With finite-field PBEsol, we obtain for those unreacted O-H bonds that were held in place (3 per cell) around the step O-H* + O-MoO2Cl* → (O)2MoO2* + HCl (earlier: MoO2Cl2 binds at O-H and loses Cl as HCl) on hydroxylated m-HfO2(001) (7.6 μ-OH per nm²) (A_cell = 1.1 nm²) (remark: not checked against measurements; each bond is taken as a local mode) a combined infrared band strength of their stretches prior to the step, for polarisation normal to the surface of 20 km/mol.
Calculations on those unreacted N-H bonds that were held in place (8 per cell) around the step N-H* + Hf(NMe2)4 → N-Hf(NMe2)3* + HNMe2 on β-Si3N4(10-10) with 4.5 NH2/nm² and 4.5 NH/nm² (A_cell = 1.3 nm²) with finite-field PBEsol (remark: not checked against measurements; each bond is taken as a local mode) yield a combined infrared band strength of their stretches prior to the step, for polarisation normal to the surface of 15 km/mol.
Calculations on those unreacted O-H bonds that were held in place (2 per cell) around the step O-H* + MoO2Cl2 → O-MoO2Cl* + HCl on hydroxylated m-ZrO2(001) (7.5 μ-OH per nm²) (A_cell = 1.1 nm²) with finite-field PBEsol (remark: not checked against measurements; each bond is taken as a local mode) yield a combined infrared band strength of their stretches prior to the step, for polarisation normal to the surface of 11 km/mol.
Calculations on those unreacted Si-H bonds that were held in place (7 per cell) around the step Si-H* + HfCl4 → Si-HfCl3* + HCl on 4H-SiC(0001) with each surface Si atom singly terminated by hydrogen (A_cell = 1.0 nm²) with finite-field PBEsol (remark: not checked against measurements; the product may have lower forms; each bond is taken as a local mode) yield a sum of the infrared intensities of their stretching vibrations after the step, for light polarized along the surface normal of 45 km/mol.
With finite-field PBEsol, we obtain for those unreacted O-H bonds that were held in place (1 per cell) around the step O-H* + O-AlMe2* → (O)2AlMe* + CH4 (earlier: AlMe3 monomer binds at O-H and loses Me as CH4) on amorphous InGaZnO4 with 6.9 OH per nm² (1.2 nm² cell) (remark: not checked against measurements; one small patch, and a learned potential made the glass; another conformer than in r2SCAN+rVV10; the product may have lower forms; each bond is taken as a local mode) a sum of the infrared intensities of their stretching vibrations after the step, for light polarized along the surface normal of 18 km/mol.